[r2SCAN+D4] Th2CH2 [P-3m1]: formation energy = -0.65 eV atom⁻¹
[hybrid DFT (HSE06)] Ba2Te7O16 [C2]: formation energy = -1.30 eV atom⁻¹
[DFT (r2SCAN)] Na4RuGe [P4/nmm]: formation energy = -0.08 eV atom⁻¹
[vdW-DF-cx] LuSe2 [Pnma]: formation energy = -1.34 eV atom⁻¹
[hybrid DFT (HSE06)] Ag2BeSiS4 [I-4]: formation energy = -0.66 eV atom⁻¹
[DFT (r2SCAN)] AlIr3Th2 [R-3m]: formation energy = -0.97 eV atom⁻¹
[DFT (r2SCAN)] Co2TeO6 [P42/mnm]: formation energy = -1.19 eV atom⁻¹
[DFT (r2SCAN)] SnInAu2Li4 [I-42d]: formation energy = -0.54 eV atom⁻¹
[DFT (r2SCAN)] ScCa2O3 [Immm]: formation energy = -3.13 eV atom⁻¹
[DFT (r2SCAN)] Cu2Tl2SiTe4 [Ibam]: formation energy = -0.19 eV atom⁻¹
[DFT (r2SCAN)] CaSO4 [I41/amd]: formation energy = -2.38 eV atom⁻¹ [measured: CaSO4 (Cmcm): formation enthalpy -1432.7 kJ/mol (298 K)]
[hybrid DFT (HSE06)] weberite calcium pyroantimonate: formation energy = -2.18 eV atom⁻¹
[r2SCAN+rVV10] In3CaF8 [Pm-3m]: formation energy = -2.75 eV atom⁻¹
[r2SCAN+U] LaCr3O6 [C2/m]: formation energy = -2.74 eV atom⁻¹
[DFT (r2SCAN)] Fe3Co4 [I4/mmm]: formation energy = -0.19 eV atom⁻¹
[SCAN] V13O16 [Fmm2]: formation energy = -2.46 eV atom⁻¹